Calculated properties

formula; symmetry; theory; result
K2PdBr2Cl4; I4/mmm; r2SCAN+rVV10; "per-atom electron population of the occupied Cl(3p) states 5.4; DOS-weighted average of E − E_VBM over occupied Cl 3p states -1.90 eV"
YHf4Ru5; P4/mmm; r²SCAN; mean atomic volume 17.4 Å^3/atom
Sc2ZrRu3Si3; Amm2; r²SCAN; "per-atom electron population of the occupied Si(3p) states 2.9; occupied Si 3p band center relative to the Fermi level -3.41 eV"
La2Pd6BSb; R-3m; r²SCAN; E_f -0.79 eV/atom
Ti6AsN4; Cmcm; r²SCAN; mean atomic volume 11.2 Å^3/atom
ZnOs2O6; P42/mnm; r²SCAN; E_f -1.24 eV/atom
PbICl; Pnma; r2SCAN+rVV10; "principal EFG component Vzz at the Pb site 5.85 ×10²¹ V/m²; EFG asymmetry (Pb) 0.05; principal EFG component Vzz at the I site -11.4 ×10²¹ V/m²; EFG asymmetry (I) 0.05; magnitude of the I quadrupole coupling constant 190 MHz; frequency of the uppermost I NQR line 57.0 MHz"
Ca2Ag3Zn5; P-4m2; r²SCAN; "principal EFG component Vzz at the Ca site 1.56 ×10²¹ V/m²; EFG asymmetry (Ca) 0.18; magnitude of the Ca quadrupole coupling constant 1.54 MHz; frequency of the uppermost Ca NQR line 0.329 MHz"
RbNa2AgF8; P-1; HSE06; calculated band gap 2.32 eV
TiNb5Ru10B4; P4/m; r²SCAN; C16 -3.2 GPa
Pd3Cu2Au4; C2/m; r²SCAN; "Cu–Au nearest-neighbor distance 2.67 Å; Pd–Cu nearest-neighbor distance 2.71 Å; Pd–Au nearest-neighbor distance 2.73 Å"
C16H11NO2; P-1; r2SCAN+rVV10; "⟨V_Bader⟩(C) 10.3 Å^3; ⟨V_Bader⟩(H) 6.1 Å^3; ⟨V_Bader⟩(O) 17.4 Å^3; ⟨V_Bader⟩(N) 14.9 Å^3"